Simulation summary

We ran HSE06 + SOC on the junction between In0.125Ga0.875As0.8125P0.1875 and In0.4375Al0.5625P on a (001) GaAs substrate and found that its Ec(In0.4375Al0.5625P) - Ec(In0.125Ga0.875As0.8125P0.1875) is 0.123 eV, its Ev(In0.125Ga0.875As0.8125P0.1875) - Ev(In0.4375Al0.5625P) is 0.751 eV, its computed band gap of In0.125Ga0.875As0.8125P0.1875 is 1.30 eV and its computed band gap of In0.4375Al0.5625P is 2.18 eV. We ran DFT-PBEsol on the (001) surface of Ti3P (space group Cmcm) and found that its γ_surf is 2.35 J/m². When the InAs(110)–PtSi interface is calculated with DFT-r2SCAN, the interface energy E_int is 0.646 J/m². We ran DFT-r2SCAN on Mg2NiO4 (space group Cmmm) and found that its volumetric mass density is 4.09 g/cm^3 and its atomisation energy per atom is 4.93 eV atom⁻¹. When the BP(110)–C49-TiSi2 interface is calculated with r2SCAN with HSE06 band edges (remark: this method failed a lab check: a barrier's change between two contacts on one III–V crystal; this method failed a lab check: a barrier's change between two nitrides or other such compounds on Si or Ge), the n-SBH is 1.17 eV and the p-SBH is 0.780 eV. We ran r2SCAN+rVV10 on a Fm-3m Ir(111)/Fm-3m PbTe(100) stack and found that its shortest nearest-neighbour distance across the interface is 2.63 Å and its interfacial dipole energy is 1.69 eV. When Pm-3m LaAlO3(110) on Fm-3m PbSe(110) is calculated with r2SCAN+rVV10, the W_sep is 0.580 J/m², the shortest nearest-neighbour distance across the interface is 2.44 Å and the interfacial dipole energy is 0.210 eV. We ran r2SCAN+rVV10 on a P4/nmm BaZrN2(001)/P4/nmm BaHfN2(001) stack and found that its W_sep is 1.46 J/m², its shortest nearest-neighbour distance across the interface is 2.75 Å and its interfacial dipole energy is 0.0168 eV. When I4/mcm Nb5Si3(100) on Fm-3m NaF(100) is calculated with r2SCAN+rVV10 with HSE06 band edges (remark: this method failed a lab check: a barrier's change between two metals on one substrate), the n-SBH is 2.58 eV and the p-SBH is 6.26 eV. We ran r2SCAN+rVV10 with HSE06 band edges on P2/c InTaO4(110) covered by Fm-3m CdF2(110) and found that its Ev(CdF2) - Ev(InTaO4) is -1.52 eV and its Ec(CdF2) - Ec(InTaO4) is -1.65 eV. When Fm-3m TaN(100) on Pm-3m RbCaF3(100) is calculated with r2SCAN+rVV10 (remark: this method failed a lab check: work of separation), the W_sep is 1.36 J/m². We ran r2SCAN+rVV10 on a Fm-3m BaSe(100)/Fm-3m PbTe(100) stack and found that its W_sep is 0.702 J/m², its shortest nearest-neighbour distance across the interface is 3.23 Å and its interfacial dipole energy is -1.31 eV. We ran DFT-r2SCAN on Ca2Sm2MgMn4As4O4 (space group I4/mmm) (remark: 4f moments left out) and found that its net magnetization is 0.00 μ_B/atom. We ran r2SCAN+rVV10 with HSE06 band edges on P21 HfZrO4(001) [ferroelectric hafnia (100)] covered by P42/nmc ZrO2(001) and found that its Ev(ZrO2) - Ev(HfZrO4) is -0.301 eV and its Ec(ZrO2) - Ec(HfZrO4) is -0.329 eV. When Fm-3m BaF2(110) on Pnma YF3(010), fit 2 is calculated with r2SCAN+rVV10, the W_sep is 0.509 J/m², the shortest nearest-neighbour distance across the interface is 2.13 Å and the interfacial dipole energy is -1.83 eV. We ran r2SCAN+rVV10 with HSE06 band edges on Fm-3m Au(111) on F-43m BAs(111)A, lattice match 3 (remark: this method failed a lab check: a barrier's change between two metals on one substrate) and found that its n-SBH is 1.32 eV and its p-SBH is 0.437 eV. When InAs0.4375P0.5625/InAs0.25P0.75 on InP(001) is calculated with HSE06 + SOC, the Ec(InAs0.25P0.75) - Ec(InAs0.4375P0.5625) is 0.0838 eV, the Ev(InAs0.4375P0.5625) - Ev(InAs0.25P0.75) is 0.113 eV, the computed band gap of InAs0.4375P0.5625 is 0.896 eV and the computed band gap of InAs0.25P0.75 is 1.09 eV. When P63mc GaN(10-10) on P-3m1 SrMg2N2(0001) is calculated with r2SCAN+rVV10, the W_sep is 1.59 J/m², the shortest nearest-neighbour distance across the interface is 1.97 Å and the interfacial dipole energy is 1.76 eV. We ran HSE06 + SOC on the junction between In0.3125Ga0.6875As and In0.3125Al0.6875P on a (001) In0.25Ga0.75As substrate and found that its Ec(In0.3125Al0.6875P) - Ec(In0.3125Ga0.6875As) is 0.387 eV, its Ev(In0.3125Ga0.6875As) - Ev(In0.3125Al0.6875P) is 0.682 eV, its computed band gap of In0.3125Ga0.6875As is 0.809 eV and its computed band gap of In0.3125Al0.6875P is 1.88 eV. We ran r2SCAN+rVV10 with HSE06 band edges on P-421c Pd4Se(110) on Fm-3m CaS(100) (remark: this method failed a lab check: a barrier's change between two metals on one substrate) and found that its n-SBH is 1.48 eV and its p-SBH is 1.91 eV. When yttrium sesquioxide (space group R-3c) is calculated with DFT-r2SCAN, the K0 is 148 GPa. When Y2O3 (Ia-3) is measured, the bulk modulus is 145 GPa. We ran r2SCAN+rVV10 with HSE06 band edges on Pnma Ni3B(001) on Pmc21 AlGaN2(010) [wurtzite (10-10)] (remark: this method failed a lab check: a barrier's change between two metals on one substrate) and found that its n-SBH is 1.78 eV and its p-SBH is 2.61 eV. We ran r2SCAN+rVV10 with HSE06 band edges on I-42m Zr3GeO8(001) on P43212 ZnP2(001) and found that its Ev(Zr3GeO8) - Ev(ZnP2) is -3.29 eV and its Ec(Zr3GeO8) - Ec(ZnP2) is 0.302 eV. When the junction between Al0.125Ga0.875As0.375Sb0.625 and Ge0.9375Sn0.0625 on a (110) ZnS0.4Te0.6 substrate is calculated with HSE06 + SOC, the Ev(Al0.125Ga0.875As0.375Sb0.625) - Ev(Ge0.9375Sn0.0625) is -0.147 eV, the computed band gap of Al0.125Ga0.875As0.375Sb0.625 is 0.822 eV and the computed band gap of Ge0.9375Sn0.0625 is 0.114 eV. When an I-43d Bi4Si3O12(110)/I23 Bi12GeO20(110) stack is calculated with r2SCAN+rVV10, the W_sep is 0.825 J/m², the shortest nearest-neighbour distance across the interface is 2.14 Å and the interfacial dipole energy is 0.401 eV. We ran DFT-r2SCAN on Cu2Ti2Y2O (space group I4/mmm) and found that its G-modulus is 55 GPa and its Young's modulus is 142 GPa. When I41/amd TiO2(112) covered by I41/a CaMoO4(001) is calculated with r2SCAN+rVV10 with HSE06 band edges, the Ev(CaMoO4) - Ev(TiO2) is -0.781 eV and the Ec(CaMoO4) - Ec(TiO2) is 0.446 eV. When P63/mmc WS2(0001) on P4/nmm SnO(001) is calculated with r2SCAN+rVV10, the W_sep is 0.273 J/m², the shortest nearest-neighbour distance across the interface is 3.76 Å and the interfacial dipole energy is 0.109 eV. When a P21/m Pt6Si5(001)/Fm-3m NaCl(110) stack is calculated with r2SCAN+rVV10, the shortest nearest-neighbour distance across the interface is 2.56 Å and the interfacial dipole energy is 1.19 eV. When an Im-3m Fe(100)/P4/mmm MnAl(001) stack is calculated with r2SCAN+rVV10, the shortest nearest-neighbour distance across the interface is 2.57 Å. We ran r2SCAN+rVV10 on P63/mmc Ti(10-10) on P63/mmc BaNiO3(10-10) and found that its shortest nearest-neighbour distance across the interface is 1.84 Å and its interfacial dipole energy is 1.52 eV. When In3CdGeN5 (space group P21) is calculated with derived from HSE06 and from an estimate of the branch point (r2SCAN), the shifted charge neutrality level (CNL) relative to the CBM is 0.65 eV.